Simulation summary

## IrCo6 [R-3]
SevenNet-l3i5 (machine-learned potential) results
volume: 11.3 Å³/atom